First-principles data

## trigonal Ca3AuIn3Ge2 (space group P31m), neutral H at an interstitial site (H(i)), 27-atom cell
PBEsol results
electronic density of states near the Fermi level (within about 0.4 eV): 0.256 states/eV per atom

## tetragonal MgMo4Ir5 (space group P4/mmm)
SOGGA results
electronic density of states near the Fermi level (within about 0.2 eV): 0.537 states/eV per atom

## orthorhombic HfTiV2O8 (space group Cmmm), (010) surface, 9.9 Å film
HSE06 results
remark: doubtful: it includes the strain energy of another functional's geometry
E_surf: 0.80 J/m2

## tetragonal HfCoSi (space group P4/nmm), neutral vacant Hf site (Vac(Hf)), 24-atom cell, from the pure elements
HSE06 results
remark: doubtful: it includes the strain energy of another functional's geometry
ΔE_f: 4.28 eV

## tetragonal AgCuIn2Se4 (space group I-42m), (100) surface, 14.8 Å film
HLE16 results
ionisation energy: 6.82 eV

## tetragonal Cr3Rh4 (space group I4/mmm), (100) surface, 5.3 Å film
HSE06 results
remark: doubtful: the cells may differ in a second way, such as a distortion that only some of them made, so their differences needn't come from the stated change
workfunction: 4.72 eV

## monoclinic Ca2HfPbO6 (space group P21/c), (010) surface, 8.7 Å film
r2SCAN+rVV10 results
ionisation energy: 6.48 eV

## rhombohedral YCd2SbO6 (space group R3), neutral vacant Y site (Vac(Y)), 40-atom cell
r2SCAN results
average displacement of first-nearest-neighbor atoms away from the defect site: 0.105 Å
largest displacement of a host atom: 0.656 Å

## monoclinic Zr2NiCu (space group P21/m), (010) surface, 8.3 Å film
r2SCAN results
E_surf: 1.98 J/m2

## TaMn2S6 (space group C2/m)
LDA results
electronic density of states near the Fermi level (within about 0.2 eV): 0.461 states/eV per atom
spin polarisation near the Fermi level: -81.63 %
highest spin moment of any atom: 2.513 μB

## orthorhombic LaCu2Sb2Se2O4 (space group Fmmm), Ag atom occupying a Cu lattice site (Ag(Cu)), 1 in 6
rVV10 results
remark: doubtful: it relaxed to a cell whose proportions differ from the given one's by over 8%
electronic density of states near the Fermi level (within about 0.4 eV): 0.292 states/eV per atom

## tetragonal YTaGe (space group P4/nmm), (100) surface, 8.0 Å film
r2SCAN results
mean NN distance: 2.794 Å
geometric slab thickness excluding atomic radii: 6.207 Å
closest atom–atom distance: 2.688 Å

## Ca2Pd7GaP3 (space group I-4m2), neutral Pd-on-P antisite (4-fold site), 26-atom cell
r2SCAN results
average displacement of first-nearest-neighbor atoms away from the defect site: 0.197 Å
largest displacement of a host atom: 0.387 Å

## monoclinic HfTiGe2O8 (space group Cm), neutral antisite Ti on the Ge sublattice (Ti(Ge)) (site 2 of 2), 36-atom cell, from the pure elements
r2SCAN results
ΔE_f: -4.78 eV

## Zr2VN3 (space group Immm), (010) surface, 6.7 Å film
LDA results
remark: doubtful: it includes the strain energy of another functional's geometry
E_surf: 1.69 J/m2

## orthorhombic Ba3Ga2Ge2 (space group Immm)
r2SCAN+SOC results
remark: doubtful: it includes the strain energy of another functional's geometry
ΔE_f: -0.68 eV per atom